Computed values

compound & symmetry & functional & result \\
\hline
KSc(CO$_{3}$)$_{2}$ & R$\bar{3}$ & r²SCAN & ΔE$_{hull}$ 0.0 meV atom⁻¹; cohesive energy (E$_{coh}$) 5.98 eV atom⁻¹; ρ 2.65 g/cm³ \\
ScMgZrAg & P4mm & r²SCAN & shear modulus 33.8 GPa; E-modulus 87.5 GPa; Poisson ratio (ν) 0.29; ρ 5.26 g/cm³; bulk modulus 70.2 GPa; Ranganathan–Ostoja-Starzewski anisotropy index 0.83 \\
Ti4NbN5 & C2/m & r²SCAN & shear modulus 188 GPa; E-modulus 468 GPa; Poisson ratio (ν) 0.24; ρ 6.04 g/cm³; bulk modulus 301 GPa; Ranganathan–Ostoja-Starzewski anisotropy index 0.26 \\
Hf$_{2}$GeSb & P6$_{3}$/mmc & r²SCAN & orbital-resolved DOS at E$_{F}$ for Hf 5d (eV⁻¹ per Hf atom) 0.87; orbital-resolved DOS at E$_{F}$ for Ge 4s (eV⁻¹ per Ge atom) 0.005; orbital-resolved DOS at E$_{F}$ for Ge 4p (eV⁻¹ per Ge atom) 0.11; orbital-resolved DOS at E$_{F}$ for Sb 5s (eV⁻¹ per Sb atom) 0.007; orbital-resolved DOS at E$_{F}$ for Sb 5p (eV⁻¹ per Sb atom) 0.15 \\
Ag$_{2}$Sb$_{2}$S$_{5}$ & P$\bar{1}$ & r²SCAN & m$_{h}$* at 12° from [111] 0.32 m_e; m$_{h}$* at 9° from [1$\bar{1}$1] 1.0 m_e; effective mass of holes at 13° to the a-axis 1.9 m_e \\
Hf5P6 & C2/m & r²SCAN & shear modulus 80.5 GPa; E-modulus 196 GPa; Poisson ratio (ν) 0.21; ρ 8.47 g/cm³; bulk modulus 114 GPa; Ranganathan–Ostoja-Starzewski anisotropy index 0.62 \\
KLiThTe$_{3}$ & Cmcm & r²SCAN+rVV10 shifted to the HSE06 gap & calculated offset of the absorption onset above the band gap 0.34 eV; direct optical absorption onset E$_{onset}$ at 10 μm⁻¹ 2.78 eV; α$_{dir}$(589 nm) 0.00 per μm; ideal solar cell efficiency for a 0.5 μm thick absorber with direct absorption only 11.1 % \\
SrV$_{4}$O$_{10}$ & Cm & r²SCAN+U & strontium electric field gradient (V$_{zz}$) -4.95 ×10²¹ V/m²; asymmetry parameter of the electric field gradient at Sr 0.50; Sr quadrupolar coupling magnitude 36.5 MHz; highest nuclear quadrupole resonance frequency of strontium 5.96 MHz \\
Cs$_{2}$Pr$_{2}$ThTe$_{6}$ & C2/m & r²SCAN+rVV10 & formation energy from the elements -1.6 eV atom⁻¹ \\
tantalum oxyphosphate & Pnma & r²SCAN shifted to the HSE06 gap & long-wavelength limit of the optical refractive index n$_{∞}$ 1.79; electronic contribution to the dielectric constant 3.20; optical constant n at 589 nm 1.83; static electronic birefringence 0.051; optical birefringence at 589 nm 0.059; Abbe number (ν$_{d}$) 29 \\
LaPdCuAl$_{2}$ & P4/nmm & r²SCAN & Bader partial charge averaged over La sites 1.50 e; Bader partial charge averaged over Pd sites -1.67 e; Bader partial charge averaged over Cu sites -1.97 e; Bader partial charge averaged over Al sites 1.07 e \\
Y3Ir3Si & C2/m & r²SCAN & ρ × λ (worst axis) 49.6 ×10⁻¹⁶ Ω m² \\
Hf$_{2}$CrB$_{2}$ & P4/mbm & r²SCAN & mean atomic volume 13 Å3/atom \\
Ti$_{4}$NbRh$_{3}$ & P4/mmm & r²SCAN & formation energy from the elements -0.6 eV atom⁻¹ \\
HfZrGe2 & Pmc21 & r²SCAN & density of states at the Fermi energy including spin-orbit interaction 0.15 per eV per atom \\
V$_{6}$O$_{5}$F$_{19}$ & P1 & r²SCAN+U+rVV10 & shortest V–O distance 1.57 Å; shortest V–F distance 1.73 Å \\
Pd$_{5}$AlSb & P4/mmm & r²SCAN & mean atomic volume 16 Å3/atom \\
RaSnO$_{3}$ & Pm$\bar{3}$m & r²SCAN & calculated direct gap E$_{g}$^dir 1.35 eV; calculated band-gap energy (incl. SOC) 1.11 eV \\
C$_{13}$H$_{16}$AgBrN$_{2}$ & P$\bar{1}$ & r²SCAN+rVV10 & Bader partial charge averaged over Ag sites 0.40 e; Bader partial charge averaged over C sites 0.16 e; Bader partial charge averaged over N sites -1.35 e; Bader partial charge averaged over H sites 0.05 e; Bader partial charge averaged over Br sites -0.60 e \\
HfNi2B4 & Immm & r²SCAN & Drude plasma energy ħΩ_p 3.57 eV; √⟨v_F²⟩ 3.24 ×10⁵ m/s; electrical resistivity times electron MFP 14.7 ×10⁻¹⁶ Ω m²; lowest plasma frequency ω$_{p}$ 3.20 eV; ω$_{p}$,max 3.79 eV; ρ$_{0λ}$ along the best axis 12.9 ×10⁻¹⁶ Ω m² \\
CaRu$_{2}$Al$_{9}$ & P6/mmm & r²SCAN & mean Ca Bader volume 14.6 Å³; mean Ru Bader volume 34.8 Å³; mean Al Bader volume 13.4 Å³ \\
L21 Fe$_{2}$ZrSi & - & r²SCAN & slope of E$_{g}$ versus pressure 4.8 meV/GPa; calculated band gap volume deformation potential -1.05 eV; bulk modulus 219 GPa \\
Pd$_{8}$Bi$_{2}$S & Immm & r²SCAN & shortest Pd–S distance 2.29 Å; shortest Pd–Pd distance 2.75 Å; shortest Pd–Bi distance 2.83 Å \\
ZnSiP & C2/m & r²SCAN & Bader partial charge averaged over Zn sites 0.65 e; Bader partial charge averaged over Si sites 0.49 e; Bader partial charge averaged over P sites -1.14 e \\